orthorhombic BaSrZrTiO$_{6}$ in #25 by DFT-PBE -> mean electron effective mass 0.68 electron masses
ZrPt$_{2}$Se$_{2}$S$_{4}$, 2D sheet by DFT-r2SCAN -> mean electron effective mass 0.85 electron masses